The (10-11) surface of SrMg2H6 in P-31m (10.0 Å film) was studied in HSE06, where its theoretical band gap equals 4.14 eV.
The (0 0 1) surface of wolframite-type iron vanadate in P2/c, #13 (4.8 Å thin film) was studied in HISS (remark: not the ground state), where its theoretical band gap equals 4.07 eV. Experiment gives bulk FeVO4 (phase I, P-1) a band gap of 2.1 eV.
The (0 0 1) surface of Au<sub>8</sub>InSn<sub>2</sub> in C2/m, #12 (6.4 Å thin film) was studied in vdW-DF, where its theoretical band gap equals 0.00 eV.
Within HSE06, the (11-20) surface of Bi<sub>2</sub>CaLi<sub>2</sub>Na<sub>2</sub> in R-3m, #166 (12.3 Å thin film) is found to have a theoretical band gap of 0.95 eV.
Within HSE06, the (11-20) surface of Ga<sub>2</sub>Gd in P6/mmm, #191 (4.2 Å thin film) is found to have a theoretical band gap of 0.00 eV.
Within SOGGA, the (100) surface of Nb4Pt in C2/m (19.9 Å film) is found to have a theoretical band gap of 0.00 eV.
Within HSE06, Al<sub>2</sub>Co<sub>3</sub>NiPt<sub>4</sub> in Amm2, #38 is found to have a theoretical band gap of 0.00 eV.
Ta2Sn3S7Se3 in Cm was studied in HSE06+D3(BJ), where its theoretical band gap equals 0.42 eV.